DFT results

Crystal; System; Functional; Remark; Lower bound on the uptake rate on Ru(0001) relative to that on Al₂O₃ at 150 °C, as log10; Lower bound on the uptake rate on Ru(0001) relative to that on Al₂O₃ at 250 °C, as log10; Lower bound on the uptake rate on Ru(0001) relative to that on Al₂O₃ at 350 °C, as log10; Upper bound of log_10(r_Ru(0001)/r_Al₂O₃), r = uptake rate, at 150 °C; Upper bound of log_10(r_Ru(0001)/r_Al₂O₃), r = uptake rate, at 250 °C; Upper bound of log_10(r_Ru(0001)/r_Al₂O₃), r = uptake rate, at 350 °C
pair of bare Ru(0001) and, as its reference, amorphous Al₂O₃ with 7.2 OH/nm²; "initial uptake of tricarbonyl(trimethylenemethane)ruthenium after the inhibitor butanal (100 Pa; a full layer wherever it stays), P_prec = 10 Pa"; transition-state theory on rev-vdW-DF2//r2SCAN+rVV10 (no better than guessing on published processes); "this method missed its lab check on sticking probabilities; first steps on ideal surfaces, not a film's selectivity; one patch of a glass that a learned potential made; the limits are for a further step that takes 1 s or no time; the slab has a lower form; this approach missed its lab check on selectivity; uptake on Al2O3 is rough; uptake on Ru(0001) may be too high"; -2.9; -2.2; -1.8; 0.9; 0.9; 1.7